According to r2SCAN meta-GGA, Fe2Pd8Ge (C2/m, No. 12) has a mean Bader charge on iron atoms of 0.82 e, a mean Bader charge on palladium atoms of -0.26 e and a mean Bader charge on germanium atoms of 0.46 e.
According to r²SCAN+rVV10, C7H9CuNO7P2 (P-1, No. 2) has a mean Bader charge on nitrogen atoms of -1.35 e, a mean Bader charge on hydrogen atoms of 0.29 e, a mean Bader charge on copper atoms of 1.23 e, a mean Bader charge on carbon atoms of 0.05 e, a mean Bader charge on phosphorus atoms of 3.60 e and a mean Bader charge on oxygen atoms of -1.43 e.